{"formula": "La₂PbZrO₆", "sg": "R3", "xc": "HSE06+BSE", "remark": "doubtful", "binding energy of the lowest direct exciton [eV]": 0.538, "energy of the lowest bright exciton [eV]": 3.718, "onset of strong absorption (10 per μm) [eV]": 3.624, "reflectance at 589 nm [%]": 15.30, "refractive index at 589 nm": 2.285}
{"formula": "Zn₃Al₃Si₂TaO₁₄", "sg": "P321", "xc": "HSE06+BSE", "binding energy of the lowest direct exciton [eV]": 0.805, "energy of the lowest bright exciton [eV]": 4.567, "refractive index at 589 nm with excitons": 1.887}
{"formula": "CSe₂", "sg": "Pa3̄", "case": "under 0.5 GPa pressure", "xc": "G0W0+BSE", "binding energy of the lowest direct exciton [eV]": 1.514, "energy of the lowest bright exciton [eV]": 2.875, "refractive index at 589 nm with excitons": 2.162}
{"formula": "Rb2O8IBr", "sg": "I-4m2", "xc": "HSE06+BSE", "binding energy of the lowest direct exciton [eV]": 3.176, "energy of the lowest bright exciton [eV]": 2.902}
{"formula": "C₁₀H₁₀Cl₂CdN₆O₂", "sg": "P1̄", "case": "under 3 GPa pressure", "xc": "HSE06+BSE", "binding energy of the lowest direct exciton [eV]": 1.692}
{"formula": "CBrN", "sg": "Pmmn", "case": "in the CClN lattice", "xc": "HSE06+BSE", "binding energy of the lowest direct exciton [eV]": 1.621, "energy of the lowest bright exciton [eV]": 4.494, "refractive index at 589 nm with excitons": 1.922}
{"formula": "RbLiMoO₄", "sg": "P31c", "xc": "HSE06+BSE", "binding energy of the lowest direct exciton [eV]": 3.190, "energy of the lowest bright exciton [eV]": 4.196, "refractive index at 589 nm with excitons": 1.720}
{"formula": "β-CuCNS", "sg": "R3m", "case": "+0.8% uniaxial strain along [11-20]", "xc": "HSE06+BSE", "binding energy of the lowest direct exciton [eV]": 0.419, "energy of the lowest bright exciton [eV]": 3.252, "refractive index at 589 nm with excitons": 2.321}
{"formula": "LuNbO₄", "sg": "P2/c", "case": "in the BiNbO₄ lattice", "xc": "HSE06+BSE", "remark": "doubtful", "binding energy of the lowest direct exciton [eV]": 1.285, "energy of the lowest bright exciton [eV]": 4.210, "refractive index at 589 nm with excitons": 2.192}
{"formula": "Na2RbAsF6", "sg": "Fm-3m", "xc": "G0W0+BSE", "binding energy of the lowest direct exciton [eV]": 1.761, "energy of the lowest bright exciton [eV]": 3.835, "onset of strong absorption (10 per μm) [eV]": 3.662, "reflectance at 589 nm [%]": 4.770, "refractive index at 589 nm": 1.559}
{"formula": "C₆H₁₆O₄P₂", "sg": "P1̄", "case": "under 8 GPa pressure", "xc": "HSE06+BSE", "binding energy of the lowest direct exciton [eV]": 0.665, "refractive index at 589 nm with excitons": 1.970}
{"formula": "C6H5FN2", "sg": "P-1", "case": "at 3 GPa", "xc": "HSE06+BSE", "binding energy of the lowest direct exciton [eV]": 1.678, "energy of the lowest bright exciton [eV]": 3.200, "refractive index at 589 nm with excitons": 1.960}